Calculated properties

dried amorphous SiO<sub>2</sub> with 1.4 × 10¹⁴ free OH/cm² and strained, exposed surface Si, reaction O-H* + HfCl4 → O-HfCl3* + HCl, 1.45 nm² periodic slab model | ωB97M-V//r2SCAN+rVV10 (remark: r2SCAN+rVV10 missed its lab check on barriers; a lower path may exist; one patch of a glass that a learned potential made; the slab has a lower form) | transition-state energy relative to the adsorbed state 1.03 eV | ΔE<sub>TS</sub> (vs. separated reactants) -0.27 eV
Si<sub>3</sub>N<sub>4</sub>(0001) (beta phase) with surface concentrations of 6.0 × 10¹⁴ F/cm² and 6.0 × 10¹⁴ NH/cm², ligand transfer F* + BCl3 → Cl* + BFCl2, which hands Cl to a top Si atom (originally bonded to 3 N and 1 F), in-plane supercell area: 1.50 nm2 | ωB97M-V//r2SCAN+rVV10 with a CCSD(T) cluster correction (remark: r2SCAN+rVV10 missed its lab check on barriers) | intrinsic barrier from the adsorbed state 1.71 eV | apparent activation barrier relative to the separated reactants 1.31 eV | reverse activation barrier relative to the adsorbed products 1.55 eV | largest cumulative energy rise from any state to a later one on the reaction and desorption pathway 1.71 eV
hydrogen-covered silicon (110) surface, reaction Si3H8(g) + H* → Si2H5* + SiH4(g) (exchange with a surface group; the molecule's Si atom gives one of its own H atoms to the leaving group, and takes the surface's) at a surface Si atom, 1.25 nm² simulation cell | ωB97M-V//r2SCAN+rVV10 with a CCSD(T) cluster correction (remark: not checked against measurements) | forward reaction barrier from the adsorbed state 1.84 eV | relative energy of the transition state (zero = separated reactants) 1.44 eV | E<sub>a</sub>,rev (from adsorbed products) 1.93 eV | max(E<sub>j</sub> − E<sub>i</sub>) over all states i and later states j of the reaction path, including the desorbed state 1.84 eV
2×1 reconstruction of the clean Ge(001) surface, reaction GeH4(g) → GeH3* + H* (dissociative adsorption) at neighbouring atoms of two dimers in one row (bare Ge and bare Ge), 2.56 nm² simulation cell | rev-vdW-DF2//r2SCAN+rVV10 (remark: r2SCAN+rVV10 missed its lab check on barriers) | forward reaction barrier from the adsorbed state 0.60 eV | relative energy of the transition state (zero = separated reactants) 0.29 eV | reverse activation energy 1.41 eV | overall kinetic barrier (largest cumulative energy climb between any state and a later one) 0.60 eV
TiN(111) with a full monolayer of O at the next-layer N lattice sites and 1/3 ML H bonded to O, reaction O-H* + MoCp2H2 → O-MoH(C5H5)2* + H2 (MoCp2H2 = bis(cyclopentadienyl)dihydridomolybdenum), 0.93 nm² periodic slab model | RPBE//r2SCAN+rVV10 (remark: r2SCAN+rVV10 missed its lab check on barriers; from a constrained structure, not a true saddle) | transition-state energy relative to the adsorbed state 1.76 eV | ΔE<sub>TS</sub> (vs. separated reactants) 1.82 eV
clean Si(001)-2×1, with its top two layers of Ge, reaction BH3(g) → BH2* + H* (dissociative adsorption) at the two atoms of one dimer (bare Ge and bare Ge), 2.36 nm² cell | r2SCAN+rVV10 (remark: this method missed its lab check on barriers) | forward reaction barrier from the adsorbed state 0.13 eV | relative energy of the transition state (zero = separated reactants) -1.31 eV | reverse activation energy 0.16 eV
Co(0001) bearing 1.2 terrace Br per nm², etch step *CoBr + *Br → CoBr2(g) (the Co is an adatom, and takes Br from the terrace), in-plane supercell area: 0.84 nm2 | r2SCAN+rVV10 (remark: not checked against measurements; a higher saddle may lie on the way; the saddle may be that of another motion) | E<sub>a</sub> 0.17 eV | reverse activation barrier relative to the adsorbed products 0.16 eV
Cu<sub>2</sub>O(100) slab with 5.6 bridge-bonded OH per nm² (native Cu oxide model), reaction O-H* + Ru(dmpd)2 → O-Ru(dmpd)* + Hdmpd (Ru(dmpd)2 = bis(2,4-dimethylpentadienyl)ruthenium), 1.43 nm² periodic slab model | rev-vdW-DF2//r2SCAN+rVV10 (remark: r2SCAN+rVV10 missed its lab check on barriers; the saddle may be that of another motion) | transition-state energy relative to the adsorbed state 1.15 eV | ΔE<sub>TS</sub> (vs. separated reactants) 0.40 eV
clean GaAs(110), reaction AsH3(g) → AsH2* + H* (dissociative adsorption; AsH2 goes to the Ga atom and H to the As atom) at two bonded surface atoms (bare Ga and bare As), 1.35 nm² cell | rev-vdW-DF2//r2SCAN+rVV10 (remark: r2SCAN+rVV10 missed its lab check on barriers) | forward reaction barrier from the adsorbed state 1.16 eV | relative energy of the transition state (zero = separated reactants) 0.66 eV | reverse activation energy 1.22 eV
pristine Mo(110), reaction Et2S → C4H9S* + H* (by C-H scission; Et2S = diethyl sulfide), 1.12 nm² periodic slab model | r2SCAN+rVV10 (remark: this method missed its lab check on barriers) | transition-state energy relative to the adsorbed state 0.62 eV | ΔE<sub>TS</sub> (vs. separated reactants) -1.73 eV
amorphous TiO2 with 4.1 OH per nm², reaction Mo(cht)(CO)3 → Mo(cht)(CO)2* + CO (Mo(cht)(CO)3 = tricarbonyl(cycloheptatriene)molybdenum), 1.46 nm² cell | rev-vdW-DF2//r2SCAN+rVV10 (remark: r2SCAN+rVV10 missed its lab check on barriers; one patch of a glass that a learned potential made) | transition-state energy relative to the adsorbed state 1.63 eV | ΔE<sub>TS</sub> (vs. separated reactants) 0.74 eV
amorphous InGaZnO<sub>4</sub> slab with an areal density of 6.9 OH per nm², etch step *In + *OH + HF(g) + NH3(g) → *In-F + H2O(g) + NH3(g) (HF turning OH into H2O, with NH3 as the proton's relay, with its F going to In), in-plane supercell area: 1.16 nm2 | r2SCAN+rVV10 (remark: not checked against measurements; a barrierless path may exist; a higher saddle may lie on the way; one patch of a glass that a learned potential made; the saddle covers only a later part of the step; the surface is metastable, as it has a lower form) | E<sub>TS</sub> − E<sub>IS</sub> 0.04 eV | apparent activation barrier relative to the separated reactants -1.75 eV